First-principles data

With HSE06 hybrid DFT, we obtain for chalcopyrite SnBeAs2 in I-42d a calculated smallest direct gap of 1.55 eV. With r2SCAN meta-GGA, we obtain for the neutral N vacancy in calcium hafnium nitride CaHf3N4 in P63/mmc (nitrogen chemical potential at its upper limit) an energy of formation of 3.72 eV. With HSE06 hybrid DFT, we obtain for cubic double perovskite WZnBa2O6 a calculated smallest direct gap of 4.64 eV, a ρ_calc of 7.68 g/cm3 and an energy above the convex hull of competing phases of -4 meV atom⁻¹. With r2SCAN+rVV10, we obtain for the (001) surface plane of gallium lead antimonide GaPb2Sb in I-42d a surface energy of 0.61 J m⁻². With r2SCAN+rVV10, we obtain for the calcium bismuth telluride Ca2Bi2Te5 in P-3m1 a V/N of 33.9 Å³/atom. With r2SCAN meta-GGA, we obtain for the (001) surface of Ni3Sn4 in C2/m (no spin) an electron work function of 4.37 eV. Calculations on NbCrCaSrO6 in Pc with r2SCAN meta-GGA yield a net spin moment of 0.00 μB/atom. Calculations on In2C3N6(11-20) surface in R-3c with r2SCAN+rVV10 yield a surface energy of 0.72 J m⁻².